When AgCu4CoSn2 (Pmm2) is calculated with GGA-PBEsol, the energy of formation is 0.1 eV per atom.

We ran rSCAN on YSc6InN8 (C2/m) and found that its energy of formation is -1.9 eV per atom.

We ran GGA-PBEsol on stannite-type Cu2ZnGeSe4 (remark: doubtful: it includes the strain energy of another functional's geometry) and found that its energy of formation is -0.3 eV per atom.

We ran GGA-PBEsol on NaScSn2O6 (P4/mmm) and found that its energy of formation is -1.9 eV per atom.

We ran optB88-vdW on Ag2SiSeTe2 (Cmc21) (remark: doubtful: it includes the strain energy of another functional's geometry) and found that its energy of formation is 0.0 eV per atom.

When Cu2CrSe4 (P-42m) is calculated with r2SCAN+rVV10, the energy of formation is -0.3 eV per atom.

When FePt2Pd6 (C2/m) is calculated with GGA-PBEsol, the energy of formation is -0.1 eV per atom.

When Na2IrBr6 (Fm-3m) is calculated with AM05, the energy of formation is -0.8 eV per atom.

We ran r2SCAN+D3(BJ) on SnF2O3S2 (P3121) and found that its energy of formation is -1.3 eV per atom.

We ran r²SCAN on Rb5AuO2Se (P4/mmm) and found that its energy of formation is -1.2 eV per atom.

When MnCo7 (P-6m2) is calculated with GGA-PBEsol (remark: doubtful), the energy of formation is 0.0 eV per atom.

We ran PET-MAD-S 1.6 (machine-learned potential) on ordered Cd2Se0.5S0.5Po (Ama2) and found that its energy of formation is -0.6 eV per atom.

When ordered In0.8Al0.2Sb0.8As0.2 (I-4m2) is calculated with GGA-PBEsol, the energy of formation is -0.1 eV per atom.

When RuAl3Co2 (P3m1) is calculated with PET-OMat-S (machine-learned potential), the energy of formation is 0.0 eV per atom.

Experiment gives PtO (P42/mmc) a formation enthalpy of -71.18 kJ/mol, or -0.3689 eV/atom (298 K). When PtO (P42/m) is calculated with GGA-PBEsol, the energy of formation is -0.2 eV per atom.

When C10H8Br2Cl2N2Pd (P-1) is calculated with LDA (remark: doubtful: it includes the strain energy of another functional's geometry), the energy of formation is -0.2 eV per atom.

We ran MS-PBEl on La4Ir3Ge (Pmm2) (remark: doubtful: it includes the strain energy of another functional's geometry) and found that its energy of formation is -0.7 eV per atom.

When AlBrI2 (P-1) is calculated with r²SCAN (remark: doubtful: it includes the strain energy of another functional's geometry), the energy of formation is -1.1 eV per atom.

We ran GGA-PBEsol on InB4Sb5 (Imm2) and found that its energy of formation is 0.4 eV per atom.

We ran rev-vdW-DF2 on ordered MoS0.5Se1.5 (P3m1) and found that its energy of formation is -0.8 eV per atom.

We ran GGA-PBEsol on CsBiTe2 (R3m) and found that its energy of formation is -0.6 eV per atom.

We ran N12 on Cu2HgPbSeTe3 (Cm) and found that its energy of formation is -0.1 eV per atom.

When Hf6NiGa2 (P-62m) is calculated with MS2 (remark: doubtful: it includes the strain energy of another functional's geometry), the energy of formation is -0.4 eV per atom.

When Mg3Zn4Si2 (P-62m) is calculated with r²SCAN, the energy of formation is -0.1 eV per atom.